Simulation summary

Calculations on GdAuSb2 (No. 129) with MACE-MPA-0 (machine-learned potential) yield a lowest optical phonon at the zone centre (negative if imaginary) of 46.71 cm⁻¹.
With GFN1-xTB (tight binding), we obtain for Ga3Al3P5As (No. 156) a lowest optical phonon at the zone centre (negative if imaginary) of 42.62 cm⁻¹.
With GGA-PBE, we obtain for zinc-blende SiC (strained +3% in shear between [001] and [110]) a lowest optical phonon at the zone centre (negative if imaginary) of 756.6 cm⁻¹, a mean electronic relative permittivity of 7.015 and a long-wavelength refractive index (mean over directions) of 2.649. As measured, unstrained SiC (3C, F-43m) has an electronic permittivity of 6.52. As measured, unstrained SiC (β (zincblende), F-43m) has a refractive index of 2.64.
With SevenNet-0 (machine-learned potential), we obtain for Sr2RuNbO6 (No. 123) a lowest optical phonon at the zone centre (negative if imaginary) of 56.78 cm⁻¹.
With PET-OMat-S (machine-learned potential), we obtain for Ni6SiGe2 (No. 174) a lowest optical phonon at the zone centre (negative if imaginary) of 88.97 cm⁻¹.
Calculations on CoNiCu4 (No. 166) with MACE-MPA-0 (machine-learned potential) yield a lowest optical phonon at the zone centre (negative if imaginary) of 45.19 cm⁻¹.
With LDA, we obtain for HfO2 (P42/nmc) a lowest optical phonon at the zone centre (negative if imaginary) of 110.1 cm⁻¹, a mean electronic relative permittivity of 5.070, a long-wavelength refractive index (mean over directions) of 2.252 and a birefringence (extraordinary less ordinary index) of -0.085. As measured, HfO2 (phase not stated) has an electronic permittivity of 4 (from refractive index squared) and a refractive index of 1.95 (infrared).
With GGA-PBEsol, we obtain for ordered CoSi0.25Ge0.75 (No. 146) a lowest optical phonon at the zone centre (negative if imaginary) of 155.0 cm⁻¹.
Calculations on Mg3Sn2O5 (No. 71) with GGA-PBE yield a lowest optical phonon at the zone centre (negative if imaginary) of -56.43 cm⁻¹.
Calculations on L12-ordered PtFe3 with CHGNet 0.3.0 (machine-learned potential) yield a lowest optical phonon at the zone centre (negative if imaginary) of -34.16 cm⁻¹.
With GGA-PBEsol, we obtain for rutile SnO2 (No. 136) (+1.5% equibiaxial strain in (110), other strain components zero) a lowest optical phonon at the zone centre (negative if imaginary) of 122.3 cm⁻¹.
Calculations on GaAlPSb (No. 25) with MACE-MPA-0 (machine-learned potential) yield a lowest optical phonon at the zone centre (negative if imaginary) of 82.38 cm⁻¹.
Calculations on ZrGeSiN4 (No. 8) with PET-OMat-S+D3(BJ) (machine-learned potential) yield a lowest optical phonon at the zone centre (negative if imaginary) of 27.28 cm⁻¹.
Calculations on ordered Mg0.5Zn0.5O (No. 187) (uniaxial [0001] strain of +1.6%, laterally clamped) with revPBE+D3(BJ) yield a lowest optical phonon at the zone centre (negative if imaginary) of 200.2 cm⁻¹.
Calculations on sylvanite (AuAgTe4) (uniaxial [010] strain of +1.5%, laterally clamped) with PET-OMAD-S+D3(BJ) (machine-learned potential) (remark: doubtful: it relaxed to a cell whose proportions differ from the given one's by over 8%) yield a lowest optical phonon at the zone centre (negative if imaginary) of 39.59 cm⁻¹.
With r²SCAN+D4, we obtain for GaP (No. 166) (under biaxial strain of +2% in the (11-20) plane) a lowest optical phonon at the zone centre (negative if imaginary) of 79.55 cm⁻¹, a mean electronic relative permittivity of 11.19 and a long-wavelength refractive index (mean over directions) of 3.345. Measurements on unstrained GaP (F-43m) find an electronic permittivity of 9.1 (optical dielectric constant) and a refractive index of 3.3 (at 1-2 THz).